[DFT (r2SCAN)] LuMnSn₂ (Pbam): bulk modulus = 70 GPa
[DFT (r2SCAN)] CaFe₅As₃ (P2₁/m): bulk modulus = 104 GPa
[r2SCAN+rVV10] La₂SnS₅ (Pbam): bulk modulus = 82 GPa
[DFT (r2SCAN)] hexagonal Sc3In (P63/mmc): bulk modulus = 68 GPa
[DFT (r2SCAN)] SrSeO₃ (P2₁/m): bulk modulus = 58 GPa
[r2SCAN+rVV10] ScAsS₄ (P1̄): bulk modulus = 23 GPa
[DFT (r2SCAN)] BaBe(PO₄)F (Cc): bulk modulus = 79 GPa
[DFT (r2SCAN)] κ-phase Zr₉Re₄O₃: bulk modulus = 187 GPa
[DFT (r2SCAN)] Fe₄Co₈GaSi₃ (Pm3̄m): bulk modulus = 229 GPa
[DFT (r2SCAN)] BaInO3 (Pm-3m): bulk modulus = 118 GPa
[DFT (r2SCAN)] Sr₂BN₂F (Pnma): bulk modulus = 73 GPa
[DFT (r2SCAN)] Cd₂SnSiP₄ (I4̄): bulk modulus = 73 GPa
[DFT (r2SCAN)] Ga₄SiO₈ (C2/m): bulk modulus = 186 GPa
[DFT (r2SCAN)] NaSi₂O₄(OH) (C2/m): bulk modulus = 31 GPa
[DFT (r2SCAN)] Co₇Ge (Pmm2): bulk modulus = 206 GPa
[DFT (r2SCAN)] perovskite KMgF3 (Pm-3m): bulk modulus = 78 GPa; vs measured: bulk modulus = 75.11 GPa (cubic perovskite, 293 K, adiabatic, from single-crystal elastic constants, ultrasonic pulse)